fluorite-type PtIn₂, cadmium incorporated on the platinum sublattice (Cd_Pt), 1 out of 8 by MACE-MPA-0 (machine-learned potential) → substitution energy 1.74 eV
L21 MnCo₂Al, iridium incorporated on the cobalt sublattice (Ir_Co), 1 out of 16 by DFT-HSE06 (remark: doubtful: it includes the strain energy of another functional's geometry) → substitution energy -2.14 eV
full-Heusler MnCo₂Ge, indium incorporated on the germanium sublattice (In_Ge), 1 out of 8 by r²SCAN+rVV10 → substitution energy 1.38 eV
thortveitite-type YPS, tin incorporated on the silicon sublattice (Sn_Si), 1 out of 6 by DFT-r2SCAN → substitution energy 5.23 eV